formula; system; theory; remark; result
Hf migration along the Ti-terminated Ir(111)/TiN(111) coincidence interface; 16:13 surface unit cells, twist angle 13.9°, in-plane strain in TiN of 0.8% and 0.8%; RPBE; "the same calculation in r2SCAN missed its lab check; an idealized interface; metastable, as the host can rebuild around the defect"; segregation energy from its most stable site in bulk Ir (negative if bound) 0.02 eV
Co at the Σ5 (001) twist grain boundary in fcc Ir; 1.35 solute atoms per nm²; PBEsol; the same calculation in r2SCAN missed its lab check; segregation energy from its most stable site in bulk Ir (negative if bound) (most stable site) -0.23 eV